Simulation summary

Ru7Co (space group Fm-3m, cubic), biaxially strained by +1.6% in the (001) plane by GFN1-xTB (tight binding) => energy relative to the unstrained cell 9.110 meV/atom, mean in-plane stress, positive in tension 5.629 GPa
RhNiAgIn3 (space group Amm2, orthorhombic), biaxially strained by -2% in the (001) plane by SevenNet-0 (machine-learned potential) => energy relative to the unstrained cell 5.623 meV/atom, mean in-plane stress, positive in tension -2.656 GPa